rearranged form of amorphous Al2O3 with OH, then modified (added HF: 0.9 per nm²), recoil ejection of AlF(OH) from the surface, kick along the outward normal to the group AlF(OH) as a whole, which has 2 Al-O bonds to the surface and whose Al lies 2.05 Å below the highest atom, 1.11 nm² cell at 0 K, one trajectory after a recoil of 16.22 eV | r2SCAN molecular dynamics (remark: a learned potential made the glass) | normal translational energy of AlF(OH) at t = 7.7 fs 14.83 eV | normal translational energy of AlF(OH) at t = 15.67 fs 12.51 eV | normal translational energy of AlF(OH) at t = 24.06 fs 10.33 eV | normal translational energy of AlF(OH) at t = 32.89 fs 8.49 eV | normal translational energy of AlF(OH) at t = 43.39 fs 6.71 eV | normal translational energy of AlF(OH) at t = 55.39 fs 5.03 eV